Computed values

1. amorphous SiO2 surface with 4.1 OH groups per nm², band of the O-H stretch of hydrogen-bonded OH bonded to Si (one mode per cell) at the reacting site after the step O-H* + O-HfCl3* → (O)2HfCl2* + HCl (earlier: HfCl4 binds at O-H and loses Cl as HCl), 1.5 nm² per periodic cell: r2SCAN+rVV10 (remark: one small patch, and a learned potential made the glass; the product may have lower forms) average length of the stretching bonds 0.972 angstrom, Cartesian interatomic force constant along the bond 44.0 eV/Å², H-bond length d(H···O) 1.80 angstrom
2. H-terminated Si(110) (apart from the reaction site), band of the Si-Si stretch of SiH3 bonded to Si (mixed with the motion of the slab's own bonds; Si-Si stretch of SiH2 bonded to two Si; one mode per cell) at the reacting site before the step Si2H5* → SiH* + SiH4(g) (at two bonded surface atoms (Si-Si2H5 and Si-H)), 1.3 nm² per periodic cell: GGA-PBEsol average length of the stretching bonds 2.342 angstrom
3. clean Si0.25Ge0.75(001)-2×1, band of the Si-H stretch of SiH3 bonded to Si (the lower in wavenumber of 2 such; one mode per cell) at the reacting site after the step Si2H6(g) → Si2H5* + H* (at the two atoms of one dimer (bare Si and bare Si)), 2.5 nm² cell: rev-vdW-DF2 (remark: the product may have lower forms) average length of the stretching bonds 1.525 angstrom
4. bare Ru(0001), band of the antisymmetric N-C stretch of CH3 bonded to N (mixed with the rock of CH3 bonded to N; skeletal bend at Ru bonded to N and 9 Ru; one mode per cell) at the reacting site before the step NMe2* + H* → HNMe2 (earlier: HNMe2 dissociates at a bond to H), 1.0 nm² cell: r2SCAN+rVV10 average length of the stretching bonds 1.463 angstrom, Cartesian interatomic force constant along the bond 18.4 eV/Å², contribution of the assigned motion to the band 37 %